First-principles data

Within rev-vdW-DF2, BaAu2SiSe2Te2 [C2] is found to have a hole eff. mass (directional harmonic avg.) of 0.556 m_e.
Within GGA-PBEsol, Mg2Zn4Se4STe [P1] is found to have a volume per atom of 23.9 Å³ per atom.
matlockite PbFCl was studied in r²SCAN (remark: without LO-TO splitting), where its highest phonon wavenumber at q = 0 (without LO–TO splitting) equals 293 1/cm.
cesium platinum fluoride (Cs2PtF6) [Fm-3m] was studied in HSE12s, where its computed VBM–CBM gap equals 5.61 eV.